When LaYIr4 in No. 216 is calculated with DFT-PBEsol, the VRH shear modulus G is 80.95 GPa, the isotropic Young's modulus in the Voigt–Reuss–Hill (VRH) scheme is 214.6 GPa, the C11 is 288.0 GPa, the C12 is 163.0 GPa, the C44 is 96.26 GPa and the isotropically averaged Drude plasma energy is 2.182 eV. When BaSr3SnGe3 in No. 25 is calculated with DFT-HSE06, the frequency of the lowest Γ-point optical mode (negative values denote imaginary frequencies) is 42.42 cm-1. When Mn2Co3Al in No. 65 ((100) biaxial strain, ε = +2.25%) is calculated with DFT-HSE06, the computed energy band gap is 0.0 eV. We ran WC on CaCu3B2 in P6/mmm and found that its average DOS within approximately ±0.2 eV of the Fermi level is 0.539 states/eV per atom. We ran CAM-B3LYP on Hg2SSe in No. 156 and found that its computed energy band gap is 2.5 eV. We ran DFT-HSE06 on Mg4Pd2SnGe in No. 187 and found that its computed energy band gap is 0.0 eV. When Ti2CN in No. 164 is calculated with DFT (LDA), the formation energy per atom is -1.6 eV per atom. When Ag2Se in Cmcm (on the lattice of Ag2S) is calculated with DFT-r2SCAN, the mean NN distance is 2.532 angstrom and the mean bond length between the Se site and its 5 nearest neighbours is 2.562 angstrom. We ran DFT-PBEsol on Sr2IrGe in No. 160 (in the Sr2NiGe lattice) (remark: doubtful) and found that its free-carrier plasma energy in the c direction is 2.293 eV and its ρλ figure of merit for c-axis transport is 37.71 10⁻¹⁶ Ω m². We ran DFT-PBEsol on stannite Ag2ZnGeSe4 and found that its mean atomic volume is 24 Å³ per atom. When HfSiS4 in No. 141 is calculated with BEEF-vdW, the harmonic mean of the directional hole effective masses is 1.053 mₑ, the VRH shear modulus G is 43.55 GPa, the isotropic Young's modulus in the Voigt–Reuss–Hill (VRH) scheme is 111.5 GPa, the C11 is 138.9 GPa and the C12 is 29.34 GPa. When Ba3GeSn2O9 in No. 164 is calculated with DFT-PBEsol, the incompressibility is 155 GPa.